Computed values

Calculations on Al₃ZnLa₆ in P2₁/m, monoclinic with DFT (r2SCAN) yield an electrons per atom (filled shells, Al 3p) of 1.9 and a band centre from the Fermi level (filled shells, Al 3p) of -1.47 eV.
Calculations on Zr2V3Ru in P63/mmc with DFT (r2SCAN) yield an electrons per atom (filled shells, Zr 4d) of 3.1, a band centre from the Fermi level (filled shells, Zr 4d) of -1.52 eV, an electrons per atom (filled shells, V 3d) of 3.9, a band centre from the Fermi level (filled shells, V 3d) of -1.37 eV, an electrons per atom (filled shells, Ru 4d) of 7.3 and a band centre from the Fermi level (filled shells, Ru 4d) of -2.88 eV.
With DFT (r2SCAN), we obtain for Ir₅CrV₂ in Pbam, orthorhombic an electrons per atom (filled shells, V 3d) of 3.8, a band centre from the Fermi level (filled shells, V 3d) of -2.66 eV, an electrons per atom (filled shells, Cr 3d) of 5.0, a band centre from the Fermi level (filled shells, Cr 3d) of -2.26 eV, an electrons per atom (filled shells, Ir 5d) of 7.9 and a band centre from the Fermi level (filled shells, Ir 5d) of -3.76 eV.
Calculations on LaBa₂TlO₅ in Cmc2₁, orthorhombic with DFT (r2SCAN) yield an electrons per atom (filled shells, La 5d) of 1.3, a band centre from the valence band top (filled shells, La 5d) of -1.61 eV, an electrons per atom (filled shells, La 4f) of 0.3, a band centre from the valence band top (filled shells, La 4f) of -0.73 eV, an electrons per atom (filled shells, O 2p) of 5.0 and a band centre from the valence band top (filled shells, O 2p) of -1.21 eV.